First-principles data

| Compound | Space group | Method | Incompressibility [GPa] |
|---|---|---|---|
| tetragonal Ca2Ga2SiO6(OH)2 | I-42m | DFT-r2SCAN | 96 |